monoclinic GeSi4C2 (Cm), neutral interstitial hydrogen, 42-atom cell | optB88-vdW | DOS within ~0.4 eV of EF: 0.138 states/eV per atom
In3Se4 (R-3m), Hf substituting for In (6-fold site), 1 in 12 | MS0 | DOS within ~0.4 eV of EF: 0.321 states/eV per atom
rhombohedral CrSb3S8 (R-3m) | DFT-LDA | DOS within ~0.4 eV of EF: 0.428 states/eV per atom
orthorhombic barium palladium germanide BaPd3Ge (Imma), silicon at the germanium position, 1 in 6 | r2SCAN meta-GGA | DOS within ~0.4 eV of EF: 0.396 states/eV per atom
monoclinic ordered Hf0.5Ti0.5MoN (Pm), neutral molybdenum vacancy (site 1 of 2), 24-atom cell | r2SCAN meta-GGA (remark: doubtful: the average over energy may be far from the value at the Fermi level itself, and can even change the other way) | DOS within ~0.4 eV of EF: 0.460 states/eV per atom
tetragonal Y-Rh-Bi compound YRhBi2 (P4/nmm), neutral rhodium vacancy, 32-atom cell | r2SCAN meta-GGA | DOS within ~0.4 eV of EF: 0.599 states/eV per atom
orthorhombic Sr5Ge2Sb (Fmmm), neutral strontium vacancy (14-fold site), 32-atom cell | r2SCAN meta-GGA | DOS within ~0.4 eV of EF: 0.353 states/eV per atom
monoclinic platinum palladium antimonide PtPd3Sb (C2/m) | BEEF-vdW | DOS within ~0.4 eV of EF: 0.604 states/eV per atom
tetragonal W-Fe-Pd compound WFePd6 (P4/mmm), manganese at the iron position, 1 in 4 | r2SCAN+rVV10 | DOS within ~0.4 eV of EF: 0.601 states/eV per atom | spin polarisation in the vicinity of the Fermi level: -21.01 % | total spin magnetic moment of the cell: 18.64 μ_B | maximum local spin moment: 4.389 μ_B
trigonal NbWSi3C5 (P3m1) | r2SCAN+SOC | DOS within ~0.4 eV of EF: 0.282 states/eV per atom
orthorhombic Ti3Hf2C2N3 (Imm2), neutral nitrogen vacancy (site 2 of 3), 50-atom cell | HSE06 hybrid DFT | DOS within ~0.4 eV of EF: 0.265 states/eV per atom
BaSr2Au3In9 (Fmm2) | HSE06 hybrid DFT | DOS within ~0.4 eV of EF: 0.352 states/eV per atom
tetragonal Pd-Au-Sn compound PdAuSn (I4mm), copper at the gold position, 1 in 9 | HISS | DOS within ~0.4 eV of EF: 0.280 states/eV per atom
FeGa (R-3m), Os substituting for Fe (site 2 of 3), 1 in 13 | HSE06 hybrid DFT | DOS within ~0.4 eV of EF: 0.264 states/eV per atom | spin polarisation in the vicinity of the Fermi level: -47.31 % | total spin magnetic moment of the cell: 30.92 μ_B | maximum local spin moment: 2.968 μ_B
Ta4WRu3 (I4/mmm), Nb substituting for Ta, 1 in 16 | r2SCAN+D3(BJ)-ATM | DOS within ~0.4 eV of EF: 0.808 states/eV per atom
Ca2PdNi3As4 (P-4m2), neutral Pd-on-Ca antisite, 30-atom cell | DFT (PBEsol) | DOS within ~0.4 eV of EF: 0.570 states/eV per atom
Y3Sc2Sb3 (P63/mcm), La substituting for Y, 16.7% La | OFR2 | DOS within ~0.4 eV of EF: 0.853 states/eV per atom
orthorhombic calcium platinum aluminum silicide Ca2Pt3AlSi4 (C222), palladium at the platinum position (4-fold site), 1 in 9 | HSE06 hybrid DFT | DOS within ~0.4 eV of EF: 0.284 states/eV per atom
monoclinic TaMo2S3Se3 (Cm), neutral selenium interstitial, 27-atom cell | rev-vdW-DF2 | DOS within ~0.4 eV of EF: 0.240 states/eV per atom
rhombohedral Al-Mo-W compound Al2MoW4 (R-3m) | rMS-RPBEl | DOS within ~0.4 eV of EF: 0.706 states/eV per atom
La2Pt4SnSi3 (C222) | MS-PBEl | DOS within ~0.4 eV of EF: 0.499 states/eV per atom
YSc2N3 (P-3m1), Hf substituting for Sc, 1 in 8 | vdW-DF | DOS within ~0.4 eV of EF: 0.093 states/eV per atom
tetragonal Fe-Co-Ga compound FeCoGa (I4mm), neutral gallium-on-cobalt antisite, 27-atom cell | r2SCAN meta-GGA | DOS within ~0.4 eV of EF: 0.606 states/eV per atom | spin polarisation in the vicinity of the Fermi level: -56.17 % | total spin magnetic moment of the cell: 36.38 μ_B | maximum local spin moment: 2.822 μ_B
triclinic strontium lanthanum oxide SrLaO (P-1), neutral lanthanum vacancy (site 2 of 2), 36-atom cell | vdW-DF2 | DOS within ~0.4 eV of EF: 0.936 states/eV per atom